Calculated properties

| Compound | System | Method | Remark | (+1/0) charge transition level above the VBM of monoclinic HfO2 [eV] |
|---|---|---|---|---|
| hydrogen interstitial near the interface between monoclinic HfO2(001) and amorphous SiO2 | 3.4 Å into the amorphous SiO2 from interface 2, bonded to 1 O at charge +1, bonded to 1 Si at charge -1 | HISS | one site in one model; a metastable level in HSE06; its depth differs with its charge; the same calculation in HSE06 missed its lab check | 6.16 |